Compound; Symmetry; System; Theory; Result
TaNbCo6; P4/mmm; +1% uniaxial strain along [100]; LDA; "DOS within ~0.2 eV of EF 0.999 states/eV per atom; strain-induced change in total energy 1.121 meV atom⁻¹; uniaxial stress (tension positive) 2.654 GPa"
AuBiS2; P3m1; -; PBEsol; "DOS within ~0.2 eV of EF 0.258 states/eV per atom; average band velocity magnitude at EF 5.357 10⁵ m/s"
anyuiite (AuPb₂); -; -; PBE+D3(BJ); DOS within ~0.2 eV of EF 0.361 states/eV per atom
CuPtNiGa; F-43m; -; PBEsol; "DOS within ~0.2 eV of EF 0.546 states/eV per atom; average band velocity magnitude at EF 5.311 10⁵ m/s"